At the r2SCAN-D4/SMD//B3LYP-D4 with no outer waters level, the aqueous conversion of [Mg(C4H4O6)(H2O)5] (octahedral, singlet, ligand bound by 1 carboxyl O, protonated at alcohol O ×2) to [Mg(C4H4O6)(H2O)4] (octahedral, singlet, ligand bound by 1 alcohol OH and 1 carboxyl O, protonated at alcohol O and coordinated alcohol O) (balanced by liquid water; ligand, in any protonation state: L-tartrate) (remark: not checked against measurements) shows a standard Gibbs energy change at 25 °C of 7.7 kJ/mol.